Calculated properties

At the r2SCAN level, an In atom (bonded to 6 O; to 5 O without the defect; 3.57 Å from the defect) at interstitial H (charge -1; as H on metal; nearest metals Zn at 1.7 Å, In at 1.7 Å, Zn at 2.5 Å, In at 3.1 Å and In at 3.3 Å) in amorphous In-Ga-Zn oxide (In:Ga:Zn = 5:1:3) (remark: not checked against measurements; a learned potential made the glass; usually not the lowest form at this charge; without the cell's charged background, about 0.2 eV higher per unit of positive charge; with the core hole its sign may differ) shows an initial-state In 1s binding-energy shift (relative to its element's mean in the defect-free film) of -0.12 eV and an initial-state In 1s binding-energy shift (relative to the same atom without the defect) of -0.44 eV.